According to HSE06, interstitial Ru in InAl3As4 (space group P-43m) (an ordered alloy) (remark: a lower state may be missing; this method missed its lab check) has a highest stable charge state of 2 e. At the HSE06 level, substitutional phosphorus on the lanthanum site in rhombohedral perovskite LAO (remark: a further charge may be stable) shows a highest stable charge state of 2 e and a lowest stable charge state of 0.00 e. At the DD-RSH-CAM level, substitutional cobalt on the hafnium site in tetragonal hafnia (remark: a further charge may be stable; this method missed its lab check) shows a highest stable charge state of 7 e. At the DD-RSH-CAM level, substitutional germanium on the titanium site in anatase (titania) (remark: a further charge may be stable) shows a highest stable charge state of 1 e. At the r²SCAN with HSE06 band edges level, interstitial Ar in tetragonal PbTiO3 (space group P4mm) (remark: the carriers may be the host's own; a lower state may be missing; a charge may not be stable; the guest may have taken a host atom's site; a further charge may be stable) shows a highest stable charge state of 4 e and a lowest stable charge state of 0.00 e. At the DD-RSH-CAM level, Br on S's site in galena (PbS) (space group Fm-3m) (remark: a further charge may be stable; this method missed its lab check) shows a highest stable charge state of 1 e and a lowest stable charge state of 0.00 e. At the HSE06 level, substitutional chromium on the zinc site in ordered Mg0.25Zn0.75Se (space group P-43m) (chemically ordered alloy) (remark: this method missed its lab check) shows a highest stable charge state of 1 e and a lowest stable charge state of -1 e. According to DD-RSH-CAM, substitutional tantalum on the gallium site in luzonite Ga0.75Al0.25As (chemically ordered alloy) (remark: a charge may not be stable) has a highest stable charge state of 2 e. According to r²SCAN with HSE06 band edges, Hf on Sr's site in Aurivillius-phase SrBi2Ta2O9 (space group Cmc21) (remark: a further charge may be stable) has a highest stable charge state of 2 e and a lowest stable charge state of 0.00 e. According to r²SCAN+rVV10 with HSE06 band edges, iron at an interstitial site in trigonal tellurium (remark: a lower state may be missing; a further charge may be stable; a charge may not be stable; this method missed its lab check) has a highest stable charge state of 2 e. According to r²SCAN with HSE06 band edges, substitutional bromine on the oxygen site in C-type dysprosia (remark: a further charge may be stable; this method missed its lab check) has a highest stable charge state of 1 e and a lowest stable charge state of 0.00 e. At the r²SCAN+rVV10 with HSE06 band edges level, substitutional sodium on the magnesium site in ordered Mg0.75Cd0.25Te (space group P-43m) (chemically ordered alloy) (remark: a further charge may be stable; this method missed its lab check) shows a highest stable charge state of 0.00 e and a lowest stable charge state of -1 e. At the DD-RSH-CAM level, chlorine at an interstitial site in ordered In0.25Al0.75P (space group P-43m) (chemically ordered alloy) (remark: a lower state may be missing; the guest may have taken a host atom's site; a charge may not be stable; a further charge may be stable; this method missed its lab check) shows a highest stable charge state of 3 e. According to r²SCAN with HSE06 band edges, substitutional silver on the hafnium site in ordered Hf0.5Zr0.5O2 (space group Cmmm) has a highest stable charge state of 1 e and a lowest stable charge state of -3 e. According to r²SCAN+rVV10 with HSE06 band edges, Zn on Bi's site in rhombohedral Bi2Se3 (space group R-3m) (remark: this method missed its lab check) has a highest stable charge state of 0.00 e and a lowest stable charge state of -1 e. According to r²SCAN+rVV10 with HSE06 band edges, Cu on Ga's site in GaAlSb2 (space group P-4m2) (an ordered alloy) (remark: a charge may not be stable; this method missed its lab check) has a highest stable charge state of 0.00 e. At the r²SCAN+rVV10 with HSE06 band edges level, interstitial Pt in monoclinic As2Se3 (space group P21/c) (remark: a lower state may be missing; a further charge may be stable) shows a highest stable charge state of 2 e and a lowest stable charge state of -2 e. According to HSE06, oxygen at an interstitial site in rhombohedral bismuth(III) telluride (space group R-3m) (remark: a lower state may be missing; a further charge may be stable; a charge may not be stable; this method missed its lab check) has a highest stable charge state of 0.00 e and a lowest stable charge state of -2 e. At the DD-RSH-CAM level, substitutional beryllium on the gallium site in α-gallium(III) oxide (space group R-3c) (remark: the carriers may be the host's own; a charge may not be stable; this method missed its lab check) shows a highest stable charge state of 3 e. At the r²SCAN+rVV10 with HSE06 band edges level, substitutional gallium on the antimony site in stibnite antimony sulfide (space group Pnma) (at the 4c position, 5 × S at ⟨d⟩ = 2.70 Å) (remark: a further charge may be stable; a charge may not be stable) shows a highest stable charge state of 0.00 e. At the HSE06 level, substitutional aluminum on the zinc site in ordered Mg0.5Zn0.5Se (space group P-4m2) (chemically ordered alloy) (remark: this method missed its lab check) shows a highest stable charge state of 1 e and a lowest stable charge state of 0.00 e. At the r²SCAN with HSE06 band edges level, substitutional vanadium on the scandium site in cubic scandia (space group Ia-3) (24d Wyckoff site with 6 oxygen neighbors, average site–O distance 2.12 Å) (remark: a further charge may be stable; this method missed its lab check) shows a highest stable charge state of 2 e and a lowest stable charge state of -1 e. At the DD-RSH-CAM level, substitutional phosphorus on the aluminum site in ordered AlSb0.125As0.875 (space group F-43m) (ordered-alloy host, Wyckoff position 16e, coordinated by 3 As and 1 Sb (mean bond length 2.49 Å)) shows a highest stable charge state of 2 e and a lowest stable charge state of 0.00 e. At the DD-RSH-CAM level, substitutional palladium on the boron site in zinc-blende boron phosphide (remark: a charge may not be stable) shows a highest stable charge state of 2 e. According to HSE06, substitutional iridium on the magnesium site in ordered Mg0.125Zn0.875Se (space group F-43m) (chemically ordered alloy) (remark: a charge may not be stable) has a highest stable charge state of 2 e. According to HSE06, substitutional nickel on the gallium site in ordered Ga0.25Al0.75P (space group P-43m) (chemically ordered alloy) (remark: this method missed its lab check) has a highest stable charge state of 0.00 e. At the HSE06 level, substitutional titanium on the boron site in cubic boron arsenide (space group F-43m) (remark: this method missed its lab check) shows a highest stable charge state of 1 e and a lowest stable charge state of -1 e. At the r²SCAN with HSE06 band edges level, interstitial As in Zn4SeS3 (space group P-43m) (an ordered alloy) (remark: a lower state may be missing; the guest may have taken a host atom's site; a further charge may be stable) shows a highest stable charge state of 3 e. According to HSE06, free-standing 2H-WSe2 monolayer with Ta at the Se site has a most positive stable charge state of 1 e and a most negative stable charge state of -1 e.